Relaxed structures from a DFT study of interstitial Fe at the 30° Shockley partial in Ge (Fd-3m)

They can include metastable forms and reference structures, such as a clean host or a free molecule. Learned potentials proposed many of the starting structures, and made any amorphous part.

The defect in the perfect supercell (FeGe576, charge +2, net moment 2.1 μB), relaxed in r2SCAN:
577
Lattice="20.8635 -19.6703 0 20.8635 19.6703 0 0 0 16.0607" pbc="T T T"
Ge 20.863 -17.206 0.001
Ge 23.181 -16.39 0.002
Ge 16.225 -13.927 0
Ge 23.179 -13.931 0.001
Ge 18.543 -13.11 0.001
Ge 25.496 -13.114 0.001
Ge 11.589 -10.65 0
Ge 18.542 -10.651 0
Ge 25.494 -10.655 0
Ge 13.906 -9.833 0
Ge 20.86 -9.834 0
Ge 27.811 -9.837 0.002
Ge 13.907 -7.374 0
Ge 20.859 -7.374 -0.001
Ge 27.805 -7.378 0
Ge 9.272 -6.555 0.001
Ge 16.224 -6.556 0
Ge 23.176 -6.555 -0.001
Ge 30.122 -6.555 0.007
Ge 9.273 -4.096 0.001
Ge 16.225 -4.097 0
Ge 23.175 -4.096 -0.001
Ge 30.119 -4.096 0
Ge 37.118 -4.094 0.046
Ge 4.641 -3.277 0.003
Ge 11.59 -3.279 0.001
Ge 18.541 -3.278 0
Ge 25.491 -3.276 0
Ge 4.637 -0.818 0.001
Ge 11.59 -0.82 0
Ge 18.543 -0.82 0
Ge 25.493 -0.817 -0.001
Ge 32.446 -0.803 0
Ge 39.411 -0.811 0.006
Ge 0.003 0.005 0.002
Ge 6.954 0 0.001
Ge 13.907 -0.002 0.001
Ge 20.859 0 0
Ge 27.809 0.005 -0.001
Ge 34.764 0.012 0.008
Ge 6.953 2.459 0.001
Ge 13.908 2.457 0.001
Ge 20.862 2.459 0.001
Ge 27.813 2.464 -0.001
Ge 34.769 2.473 0
Ge 9.271 3.276 0.001
Ge 16.226 3.272 0.003
Ge 23.178 3.279 0.001
Ge 30.129 3.284 0
Ge 37.089 3.284 0.002
Ge 9.268 5.735 0.001
Ge 16.23 5.73 0.006
Ge 23.181 5.737 0.002
Ge 30.133 5.743 -0.001
Ge 18.548 6.545 0.006
Ge 11.587 6.55 0.002
Ge 25.498 6.558 0.001
Ge 32.45 6.561 0
Ge 11.585 9.01 0.006
Ge 18.557 9.002 0.015
Ge 25.501 9.017 0.002
Ge 13.908 9.81 0.021
Ge 20.871 9.83 0.007
Ge 27.817 9.837 0.001
Ge 13.915 12.266 0.046
Ge 20.88 12.288 0.015
Ge 27.819 12.296 0.001
Ge 16.228 13.112 0.005
Ge 23.192 13.114 0.007
Ge 23.189 15.573 0.006
Ge 18.567 16.4 0.022
Ge 32.435 -3.265 0.052
Ge 19.704 -16.388 2.009
Ge 19.702 -13.929 2.008
Ge 26.656 -13.933 2.008
Ge 15.065 -13.109 2.008
Ge 22.02 -13.112 2.009
Ge 15.066 -10.65 2.007
Ge 22.018 -10.653 2.007
Ge 28.971 -10.656 2.009
Ge 10.43 -9.832 2.008
Ge 17.383 -9.833 2.008
Ge 24.335 -9.835 2.008
Ge 10.431 -7.374 2.008
Ge 17.383 -7.374 2.007
Ge 24.333 -7.376 2.006
Ge 31.287 -7.381 2.009
Ge 12.748 -6.556 2.008
Ge 19.7 -6.556 2.007
Ge 26.649 -6.555 2.009
Ge 33.604 -6.564 2.031
Ge 5.799 -4.097 2.01
Ge 12.748 -4.097 2.008
Ge 19.7 -4.097 2.007
Ge 26.649 -4.096 2.007
Ge 33.624 -4.105 2.029
Ge 8.115 -3.278 2.009
Ge 15.065 -3.279 2.008
Ge 22.017 -3.277 2.007
Ge 28.964 -3.273 2.01
Ge 35.934 -3.268 2.031
Ge 1.161 -0.816 2.01
Ge 8.113 -0.819 2.008
Ge 15.066 -0.82 2.008
Ge 22.018 -0.818 2.007
Ge 28.969 -0.814 2.006
Ge 35.933 -0.81 2.009
Ge 3.478 0.002 2.009
Ge 10.431 -0.001 2.009
Ge 17.383 -0.003 2.008
Ge 24.334 0.002 2.007
Ge 31.285 0.009 2.011
Ge 38.25 0.007 2.012
Ge 3.477 2.461 2.009
Ge 10.43 2.458 2.008
Ge 17.386 2.456 2.01
Ge 24.337 2.461 2.007
Ge 31.29 2.468 2.007
Ge 38.249 2.466 2.009
Ge 5.794 3.278 2.009
Ge 12.748 3.275 2.009
Ge 19.703 3.274 2.01
Ge 26.654 3.281 2.007
Ge 33.607 3.287 2.009
Ge 12.748 5.734 2.01
Ge 19.707 5.732 2.013
Ge 26.657 5.74 2.008
Ge 33.611 5.745 2.007
Ge 15.068 6.545 2.015
Ge 8.11 6.554 2.009
Ge 22.023 6.554 2.011
Ge 28.974 6.56 2.008
Ge 15.074 9.002 2.024
Ge 22.028 9.013 2.014
Ge 28.976 9.019 2.008
Ge 10.425 9.831 2.012
Ge 17.388 9.829 2.014
Ge 24.344 9.835 2.011
Ge 17.392 12.29 2.014
Ge 24.348 12.294 2.013
Ge 19.709 13.114 2.014
Ge 26.663 13.115 2.011
Ge 19.72 15.573 2.024
Ge 22.033 16.395 2.015
Ge 20.863 -17.207 4.016
Ge 23.181 -16.39 4.016
Ge 16.225 -13.927 4.015
Ge 23.179 -13.931 4.015
Ge 18.543 -13.11 4.016
Ge 25.496 -13.114 4.016
Ge 18.542 -10.651 4.015
Ge 25.494 -10.654 4.015
Ge 11.589 -10.649 4.015
Ge 13.907 -9.833 4.016
Ge 20.86 -9.833 4.016
Ge 27.811 -9.836 4.016
Ge 13.907 -7.374 4.015
Ge 20.858 -7.375 4.014
Ge 27.808 -7.377 4.013
Ge 9.274 -6.555 4.017
Ge 16.224 -6.556 4.015
Ge 23.174 -6.555 4.014
Ge 30.124 -6.555 4.012
Ge 9.274 -4.097 4.016
Ge 16.224 -4.097 4.015
Ge 23.175 -4.096 4.014
Ge 30.129 -4.096 4.012
Ge 37.098 -4.097 4.024
Ge 4.641 -3.277 4.019
Ge 11.59 -3.279 4.016
Ge 18.541 -3.279 4.015
Ge 25.491 -3.276 4.015
Ge 32.445 -3.272 4.021
Ge 4.637 -0.818 4.016
Ge 11.59 -0.82 4.016
Ge 18.543 -0.82 4.015
Ge 25.493 -0.817 4.014
Ge 32.45 -0.813 4.013
Ge 39.411 -0.815 4.018
Ge 0.001 0.004 4.017
Ge 6.955 0 4.016
Ge 13.907 -0.002 4.016
Ge 20.859 -0.001 4.016
Ge 27.809 0.005 4.014
Ge 34.766 0.01 4.012
Ge 6.953 2.459 4.016
Ge 13.908 2.457 4.016
Ge 20.862 2.457 4.017
Ge 27.813 2.464 4.014
Ge 34.769 2.468 4.013
Ge 9.271 3.276 4.016
Ge 16.226 3.272 4.018
Ge 23.178 3.278 4.016
Ge 30.13 3.284 4.015
Ge 37.088 3.284 4.016
Ge 9.27 5.736 4.016
Ge 16.229 5.73 4.02
Ge 23.182 5.737 4.017
Ge 30.133 5.743 4.014
Ge 11.588 6.553 4.017
Ge 18.545 6.553 4.018
Ge 25.498 6.558 4.016
Ge 32.45 6.563 4.014
Ge 11.588 9.012 4.017
Ge 18.549 9.013 4.02
Ge 25.502 9.017 4.017
Ge 13.906 9.828 4.024
Ge 20.866 9.833 4.019
Ge 27.818 9.837 4.016
Ge 13.91 12.286 4.025
Ge 20.868 12.292 4.02
Ge 27.821 12.296 4.017
Ge 16.225 13.114 4.016
Ge 23.185 13.114 4.019
Ge 23.189 15.573 4.02
Ge 18.55 16.396 4.024
Ge 19.703 -16.388 6.023
Ge 19.702 -13.929 6.023
Ge 26.656 -13.933 6.023
Ge 15.065 -13.11 6.023
Ge 22.02 -13.112 6.023
Ge 15.066 -10.651 6.023
Ge 22.018 -10.653 6.022
Ge 28.971 -10.656 6.022
Ge 10.43 -9.832 6.023
Ge 17.383 -9.833 6.023
Ge 24.336 -9.835 6.023
Ge 31.288 -9.837 6.022
Ge 10.432 -7.374 6.024
Ge 17.383 -7.374 6.022
Ge 24.331 -7.375 6.02
Ge 31.286 -7.378 6.015
Ge 12.749 -6.556 6.024
Ge 19.7 -6.556 6.022
Ge 26.646 -6.555 6.018
Ge 33.601 -6.555 6.015
Ge 5.799 -4.097 6.025
Ge 12.749 -4.097 6.023
Ge 19.699 -4.097 6.022
Ge 26.651 -4.096 6.021
Ge 33.61 -4.095 6.022
Ge 8.116 -3.278 6.025
Ge 15.066 -3.279 6.024
Ge 22.015 -3.277 6.021
Ge 28.968 -3.273 6.019
Ge 35.925 -3.268 6.015
Ge 1.161 -0.816 6.023
Ge 8.114 -0.819 6.023
Ge 15.066 -0.82 6.023
Ge 22.018 -0.819 6.022
Ge 28.97 -0.814 6.019
Ge 35.929 -0.809 6.015
Ge 3.478 0.002 6.024
Ge 10.431 -0.001 6.024
Ge 17.384 -0.003 6.024
Ge 24.334 0.002 6.021
Ge 31.286 0.006 6.019
Ge 38.248 0.006 6.022
Ge 3.477 2.461 6.023
Ge 10.43 2.458 6.023
Ge 17.386 2.456 6.024
Ge 24.337 2.461 6.022
Ge 31.291 2.466 6.021
Ge 38.248 2.466 6.022
Ge 5.794 3.278 6.024
Ge 12.748 3.275 6.024
Ge 19.702 3.276 6.024
Ge 26.653 3.282 6.021
Ge 33.607 3.288 6.019
Ge 12.748 5.734 6.023
Ge 19.706 5.735 6.024
Ge 26.657 5.74 6.022
Ge 33.61 5.746 6.02
Ge 15.067 6.55 6.026
Ge 8.11 6.555 6.023
Ge 22.022 6.555 6.025
Ge 28.973 6.561 6.022
Ge 15.07 9.008 6.027
Ge 22.026 9.014 6.025
Ge 28.977 9.02 6.023
Ge 17.386 9.831 6.026
Ge 24.342 9.835 6.025
Ge 17.39 12.291 6.017
Ge 24.345 12.294 6.024
Ge 19.707 13.115 6.026
Ge 26.661 13.114 6.025
Ge 19.712 15.574 6.027
Ge 22.028 16.395 6.026
Ge 20.863 -17.207 8.03
Ge 23.181 -16.39 8.031
Ge 16.225 -13.927 8.03
Ge 23.179 -13.931 8.03
Ge 18.543 -13.11 8.03
Ge 25.496 -13.114 8.031
Ge 18.542 -10.651 8.03
Ge 25.494 -10.655 8.03
Ge 11.589 -10.65 8.03
Ge 13.907 -9.833 8.031
Ge 20.86 -9.834 8.03
Ge 27.812 -9.836 8.029
Ge 13.908 -7.374 8.031
Ge 20.858 -7.375 8.029
Ge 27.802 -7.377 8.024
Ge 9.273 -6.556 8.031
Ge 16.224 -6.555 8.031
Ge 23.174 -6.556 8.029
Ge 30.115 -6.554 8.014
Ge 9.273 -4.097 8.032
Ge 16.225 -4.097 8.03
Ge 23.173 -4.097 8.028
Ge 30.126 -4.094 8.025
Ge 37.094 -4.088 8.009
Ge 4.64 -3.277 8.032
Ge 11.59 -3.279 8.032
Ge 18.542 -3.279 8.031
Ge 25.488 -3.275 8.025
Ge 32.443 -3.271 8.025
Ge 4.637 -0.818 8.031
Ge 11.59 -0.82 8.031
Ge 18.543 -0.82 8.031
Ge 25.492 -0.816 8.028
Ge 32.447 -0.81 8.025
Ge 39.411 -0.812 8.027
Ge 0.002 0.004 8.03
Ge 6.955 0 8.031
Ge 13.907 -0.002 8.031
Ge 20.86 0 8.03
Ge 27.807 0.006 8.025
Ge 34.761 0.017 8.014
Ge 6.953 2.459 8.03
Ge 13.908 2.457 8.03
Ge 20.862 2.459 8.031
Ge 27.812 2.465 8.028
Ge 34.768 2.474 8.024
Ge 9.271 3.276 8.031
Ge 16.226 3.273 8.032
Ge 23.179 3.279 8.031
Ge 30.128 3.287 8.026
Ge 37.088 3.284 8.029
Ge 9.269 5.736 8.03
Ge 16.228 5.732 8.03
Ge 23.182 5.737 8.031
Ge 30.133 5.745 8.028
Ge 11.587 6.552 8.03
Ge 18.545 6.551 8.032
Ge 25.498 6.558 8.031
Ge 32.45 6.562 8.029
Ge 11.585 9.011 8.027
Ge 18.551 9.01 8.029
Ge 25.501 9.017 8.031
Ge 13.903 9.828 8.03
Ge 20.867 9.833 8.033
Ge 27.818 9.837 8.031
Ge 13.902 12.287 8.009
Ge 20.871 12.292 8.029
Ge 27.819 12.296 8.031
Ge 16.211 13.124 8.01
Ge 23.187 13.114 8.032
Ge 23.187 15.573 8.031
Ge 18.549 16.399 8.03
Ge 19.704 -16.387 10.038
Ge 19.702 -13.928 10.038
Ge 26.655 -13.933 10.038
Ge 15.065 -13.11 10.038
Ge 22.02 -13.112 10.038
Ge 15.066 -10.65 10.038
Ge 22.018 -10.653 10.038
Ge 28.97 -10.657 10.037
Ge 10.43 -9.833 10.039
Ge 17.383 -9.833 10.038
Ge 24.336 -9.835 10.038
Ge 10.431 -7.374 10.039
Ge 17.383 -7.374 10.038
Ge 24.332 -7.375 10.036
Ge 31.268 -7.381 10.016
Ge 12.748 -6.556 10.039
Ge 19.7 -6.556 10.038
Ge 26.647 -6.554 10.033
Ge 33.58 -6.558 9.993
Ge 5.797 -4.097 10.039
Ge 12.749 -4.097 10.038
Ge 19.701 -4.097 10.038
Ge 26.643 -4.095 10.032
Ge 33.607 -4.093 10.033
Ge 8.114 -3.278 10.04
Ge 15.066 -3.279 10.039
Ge 22.017 -3.277 10.037
Ge 28.955 -3.269 10.024
Ge 35.92 -3.248 9.994
Ge 1.161 -0.815 10.037
Ge 8.113 -0.819 10.038
Ge 15.067 -0.819 10.038
Ge 22.018 -0.819 10.037
Ge 28.964 -0.811 10.031
Ge 35.927 -0.792 10.017
Ge 3.479 0.002 10.039
Ge 10.431 -0.001 10.039
Ge 17.384 -0.002 10.039
Ge 24.335 0.002 10.037
Ge 31.278 0.016 10.024
Ge 38.251 0.007 10.034
Ge 3.476 2.461 10.038
Ge 10.43 2.458 10.038
Ge 17.386 2.457 10.039
Ge 24.338 2.461 10.038
Ge 31.287 2.473 10.033
Ge 38.249 2.467 10.037
Ge 5.794 3.278 10.039
Ge 12.748 3.274 10.039
Ge 19.703 3.276 10.039
Ge 26.654 3.281 10.037
Ge 33.606 3.288 10.033
Ge 12.747 5.734 10.037
Ge 19.706 5.735 10.039
Ge 26.657 5.74 10.038
Ge 33.61 5.746 10.036
Ge 15.067 6.546 10.039
Ge 8.109 6.554 10.038
Ge 22.023 6.555 10.039
Ge 28.974 6.56 10.038
Ge 15.071 9.007 10.031
Ge 22.026 9.014 10.039
Ge 28.977 9.019 10.038
Ge 10.425 9.83 10.034
Ge 17.389 9.822 10.039
Ge 24.342 9.835 10.04
Ge 17.401 12.284 9.987
Ge 24.345 12.294 10.039
Ge 19.717 13.115 10.039
Ge 26.661 13.115 10.04
Ge 19.714 15.573 10.031
Ge 22.031 16.396 10.039
Ge 20.864 -17.204 12.046
Ge 23.182 -16.389 12.046
Ge 16.225 -13.927 12.045
Ge 23.179 -13.93 12.046
Ge 18.543 -13.111 12.046
Ge 25.497 -13.113 12.046
Ge 11.589 -10.65 12.046
Ge 18.542 -10.651 12.045
Ge 25.494 -10.654 12.045
Ge 13.906 -9.833 12.046
Ge 20.86 -9.834 12.046
Ge 27.812 -9.836 12.045
Ge 13.907 -7.374 12.046
Ge 20.859 -7.375 12.045
Ge 27.803 -7.376 12.041
Ge 9.272 -6.555 12.046
Ge 16.224 -6.556 12.046
Ge 23.175 -6.556 12.045
Ge 30.117 -6.545 12.02
Ge 9.273 -4.096 12.046
Ge 16.225 -4.097 12.046
Ge 23.175 -4.096 12.045
Ge 30.104 -4.087 12.033
Ge 37.134 -4.033 11.975
Ge 4.638 -3.277 12.048
Ge 11.59 -3.278 12.046
Ge 18.542 -3.279 12.046
Ge 25.491 -3.276 12.044
Ge 32.41 -3.248 12.014
Ge 4.636 -0.818 12.046
Ge 11.59 -0.819 12.046
Ge 18.543 -0.82 12.046
Ge 25.493 -0.817 12.044
Ge 32.433 -0.792 12.033
Ge 39.411 -0.805 12.044
Ge 0.005 0.006 12.046
Ge 6.954 0 12.047
Ge 13.907 -0.002 12.046
Ge 20.86 0 12.046
Ge 27.809 0.005 12.043
Ge 34.754 0.014 12.02
Ge 6.952 2.459 12.046
Ge 13.908 2.458 12.046
Ge 20.862 2.459 12.046
Ge 27.813 2.464 12.044
Ge 34.767 2.474 12.041
Ge 9.27 3.275 12.046
Ge 16.226 3.274 12.047
Ge 23.179 3.279 12.046
Ge 30.13 3.284 12.045
Ge 37.088 3.283 12.045
Ge 9.267 5.734 12.045
Ge 16.228 5.734 12.047
Ge 23.182 5.737 12.046
Ge 30.133 5.743 12.045
Ge 11.586 6.547 12.046
Ge 18.546 6.551 12.047
Ge 25.498 6.558 12.046
Ge 32.45 6.561 12.045
Ge 11.578 9.007 12.044
Ge 18.552 9.011 12.048
Ge 25.501 9.017 12.047
Ge 20.869 9.831 12.049
Ge 27.817 9.837 12.046
Ge 13.864 12.229 11.973
Ge 20.871 12.29 12.048
Ge 27.819 12.296 12.046
Ge 16.309 13.051 12.044
Ge 23.187 13.114 12.047
Ge 23.185 15.573 12.047
Ge 13.914 9.778 12.063
Ge 18.598 16.403 12.063
Fe 35.349 -5.327 13.049
Ge 31.239 -7.385 14.037
Ge 35.921 -0.76 14.037
Ge 19.706 -16.387 14.055
Ge 19.702 -13.927 14.053
Ge 26.654 -13.933 14.053
Ge 15.065 -13.11 14.054
Ge 22.021 -13.111 14.054
Ge 15.066 -10.651 14.053
Ge 22.019 -10.652 14.053
Ge 28.967 -10.658 14.053
Ge 10.43 -9.832 14.054
Ge 17.383 -9.833 14.054
Ge 24.336 -9.834 14.053
Ge 10.431 -7.373 14.053
Ge 17.383 -7.374 14.053
Ge 24.334 -7.375 14.052
Ge 12.748 -6.556 14.054
Ge 19.7 -6.556 14.053
Ge 26.651 -6.555 14.052
Ge 33.565 -6.618 14.126
Ge 5.797 -4.097 14.055
Ge 12.749 -4.097 14.053
Ge 19.7 -4.097 14.053
Ge 26.649 -4.096 14.053
Ge 33.525 -4.033 14.055
Ge 8.114 -3.278 14.054
Ge 15.066 -3.279 14.054
Ge 22.017 -3.277 14.053
Ge 28.964 -3.271 14.052
Ge 35.97 -3.211 14.126
Ge 1.16 -0.816 14.055
Ge 8.113 -0.818 14.054
Ge 15.066 -0.82 14.053
Ge 22.018 -0.819 14.053
Ge 28.967 -0.812 14.051
Ge 3.478 0.001 14.055
Ge 10.431 -0.001 14.054
Ge 17.384 -0.002 14.054
Ge 24.335 0.002 14.053
Ge 31.283 0.008 14.052
Ge 38.258 0.01 14.056
Ge 3.476 2.461 14.054
Ge 10.43 2.458 14.054
Ge 17.386 2.457 14.054
Ge 24.337 2.461 14.053
Ge 31.29 2.468 14.053
Ge 38.25 2.471 14.054
Ge 5.794 3.277 14.054
Ge 12.748 3.275 14.054
Ge 19.703 3.276 14.054
Ge 26.654 3.281 14.053
Ge 33.608 3.284 14.052
Ge 12.748 5.735 14.055
Ge 19.706 5.735 14.055
Ge 26.657 5.74 14.053
Ge 33.611 5.744 14.052
Ge 15.069 6.544 14.059
Ge 8.109 6.552 14.055
Ge 22.023 6.555 14.055
Ge 28.974 6.56 14.053
Ge 15.082 9.004 14.079
Ge 22.027 9.014 14.057
Ge 28.976 9.019 14.054
Ge 10.424 9.823 14.056
Ge 17.402 9.811 14.067
Ge 24.343 9.835 14.055
Ge 17.424 12.267 14.085
Ge 24.344 12.294 14.055
Ge 19.731 13.106 14.067
Ge 26.661 13.115 14.055
Ge 19.719 15.564 14.079
Ge 22.033 16.394 14.059
